Computed values

HSE06 gives interstitial hydrogen near the interface between HfO$_{2}$ and Si(001) (0.7 Å into the amorphous HfO2 from interface 1, the upper (001) face of Si against HfO2, bonded to 1 O at charge +1, bonded to 1 Hf + 1 Si at charge -1) (remark: one site in one model; one charge is only metastable; its rebonding leaves an atom further out short of a bond; its depth differs with its charge; this method missed its lab check; includes rebonding) a vertical CTL (0 → +1) referenced to the Si VBM of 0.09 eV, a relaxation energy after the vertical transition from charge 0 to +1 of 2.56 eV and an offset ΔQ of the potential energy minima in the configuration coordinate diagram, +1/0 of 7.2 amu^½ Å.